1. MoLaN3 (#161): r²SCAN static relative permittivity 66.9
2. TlBrO3 (#160): r²SCAN static relative permittivity 16.8
3. RuVAs (#216): r²SCAN static relative permittivity 45.0
4. lanarkite-type dilead molybdate: r²SCAN+rVV10 static relative permittivity 18.3
5. TeO2 (tellurium dioxide) (#154): r²SCAN static relative permittivity 15.6 [experimental value: TeO2 (P41212): static permittivity = 23.44 (single crystal)]
6. ScCuBa2O4 (#123): r²SCAN static relative permittivity 18.3
7. ordered Na0.5Li1.5SO4 (#147): r²SCAN static relative permittivity 12.0
8. HgPb2S2I2 (#12): r²SCAN+rVV10 static relative permittivity 25.7
9. ZrMgK2O4 (#12): r²SCAN static relative permittivity 15.1
10. BeC2N2 (#215): r²SCAN static relative permittivity 2.9
11. HfSrCs2O4 (#7): r²SCAN static relative permittivity 7.6
12. TiGeO4 (#109): r²SCAN static relative permittivity 140.4